DFT results

Crystal & Functional & B-H distance (new bond in the first product) [Å] & B-H Mayer bond order (new bond in the first product) & Hirshfeld charge on the B in the first product [e] & Si-C distance (new bond in the second product) [Å] & Si-C Mayer bond order (new bond in the second product) & Hirshfeld charge on the Si in the second product [e] \\
\hline
ligand-exchange pathway from BH(CH3)2 + SiH4 to BH2CH3 + SiH3CH3 in the gas phase & ωB97X-D3(BJ) & 1.20 & 0.98 & 0.18 & 1.87 & 1.10 & 0.31 \\